DFT results

Calculations on H2 adsorbed on CoSi2(111) (bare, Si-Co-Si termination) (1.10 nm² cell) with transition-state theory on r2SCAN+rVV10 (remark: not checked against measurements) yield a log10 of the prefactor of molecular desorption in s⁻¹ (250 °C) of 11.0, a log10 of the rate constant of molecular desorption in s⁻¹ (150 °C) of 11.5, a log10 of the rate constant of molecular desorption in s⁻¹ (250 °C) of 11.4, a log10 of the rate constant of molecular desorption in s⁻¹ (350 °C) of 11.3 and a log10 of the rate constant of molecular desorption in s⁻¹ (450 °C) of 11.2.